Formula, Space group, Theory, C_abs/V of a small sphere in water (400–700 nm) [μm²/μm³], C_abs/V of a small sphere in water (700–1350 nm) [μm²/μm³]
CoZrSc₂, Pnma, DFT (r2SCAN), 14, 4.4
SrAuZn2Al, I4mm, DFT (r2SCAN), 21, 3.6
Y3IrPt2Sn3, P-62m, DFT (r2SCAN), 11, 4.7
Co₄CeB, P6/mmm, DFT (r2SCAN), 12, 3.8
Mo₂AsS₂, P2₁/m, DFT (r2SCAN), 8.0, 4.9
Rh₅Y₂Sb₂, P4/mmm, DFT (r2SCAN), 18, 4.3
Y₂CTe, P6₃/mmc, DFT (r2SCAN), 13, 3.4
AuMg₅Y₆, Cmmm, DFT (r2SCAN), 22, 6.9
ScSb₂, Pnma, DFT (r2SCAN), 10, 4.3
Ag₂CaSr, Amm2, DFT (r2SCAN), 43, 6.8
BaPtAgBi2, P4/nmm, r2SCAN+rVV10, 17, 8.3
InAu₅Pd₆, Cmmm, DFT (r2SCAN), 20, 5.1
Zn₄AgPd, C2/m, DFT (r2SCAN), 22, 2.4
CaLaIn2, I4/mmm, DFT (r2SCAN), 21, 5.4
TiHfAs, P4/nmm, DFT (r2SCAN), 14, 5.5
Pd₅ScB, P4/mmm, DFT (r2SCAN), 9.7, 4.9
Y3ScCu4, P4/mmm, DFT (r2SCAN), 29, 6.7
AlNiMgLa, Amm2, DFT (r2SCAN), 15, 4.7
La4SnBi2Se, P2/m, r2SCAN+rVV10, 12, 6.7
CoBaSi₂, R-3m, DFT (r2SCAN), 21, 8.6
GaZn₂Pd₄Ca, R-3m, DFT (r2SCAN), 30, 4.9
AuMoTi₃, Cmcm, DFT (r2SCAN), 11, 3.3
AlCu, P-6m2, DFT (r2SCAN), 8.8, 2.9
Ga₄CuNi₂Y, R-3m, DFT (r2SCAN), 18, 6.7